Calculated properties

Crystal, Space group, Theory, Remark, E_form [eV atom⁻¹]
Ga1 N1 V2, "R-3m, rhombohedral", PET-OMat-S (machine-learned potential), -, -0.74
ordered Ga0.2In0.8As, "Cm, monoclinic", PET-MAD-S 1.6 (machine-learned potential), -, -0.38
Au2 Ca1 Hf1, "P4/mmm, tetragonal", HSE, -, -0.57
ordered PbSe1.25S0.75, "Cm, monoclinic", HSE, -, 0.00
Cs2PdS2, Immm, MS2, doubtful: it includes the strain energy of another functional's geometry, -0.97
Pb3 Se1 Sn2 Te4, "I4mm, tetragonal", MS-B86bl, doubtful: it includes the strain energy of another functional's geometry, -0.34
K3 Se1 Ta1 Te3, "R3m, rhombohedral", r²SCAN, -, -1.06
Ag2 Cu3 K1 P2, "R-3m, rhombohedral", GGA-PBEsol, -, -0.10
ordered W0.5Mo0.5C, "P-6, hexagonal", PET-OMat-S (machine-learned potential), -, 0.14
Ga1 Gd1 O3, "R3c, rhombohedral", r²SCAN, -, -2.90
Al4 Se3 Sr2 Te5, "P1, triclinic", r²SCAN, -, -1.17
Hf1 Pt4 Y1 Zn2, "P-6m2, hexagonal", MS2, doubtful: it includes the strain energy of another functional's geometry, -0.89
N4 Zr3, "R-3m, rhombohedral", GGA-PBEsol, -, -1.69
Hf1 O6 Zr2, "P-31m, trigonal", GGA-PBEsol, -, -3.37
Ni1 Sc1 Sn1, "F-43m, cubic", mBEEF, -, -0.70
Ga1 Ru2 W1, "Fm-3m, cubic", DFT-LDA, -, -0.11
Ag1 In2, "P4/nmm, tetragonal", mBEEF, doubtful: it includes the strain energy of another functional's geometry, -0.01
Ca2Pt3Ag, R-3m, r2SCAN+SOC, -, -0.80
Pb3SnS2Se2, Cmmm, r2SCAN+SOC, -, -0.52
CdV4GaC2, P-6m2, PET-OMAD-S (machine-learned potential), -, -0.48
Si1 Te3 Tl1, "C2/m, monoclinic", r2SCAN+SOC, doubtful: it includes the strain energy of another functional's geometry, -0.10
Ag1 Ca1 Zn2, "R-3m, rhombohedral", GGA-PBEsol, -, -0.19
Ag1 In1 S3 Zn1, "Cm, monoclinic", PET-OMAD-S (machine-learned potential), -, -0.55
Lu2 Te3, "P2_1/m, monoclinic", r2SCAN+D3(BJ), doubtful: it includes the strain energy of another functional's geometry, -1.53